formula & symmetry & functional & elastic modulus C$_{33}$ [GPa] & elastic modulus C$_{44}$ [GPa] & highest phonon frequency at q = 0 for the cell used in the calculation [cm^-1] & enthalpy of mixing ΔH$_{mix}$ from the P$\bar{3}$m1 end members NbSe$_{2}$ and NbS$_{2}$ [meV/atom] & VRH Poisson's ratio \\
\hline
Nb2SeS3 & P-3m1 & rVV10 & 52.27 & 14.34 & 361.6 & -0.753 & 0.235 \\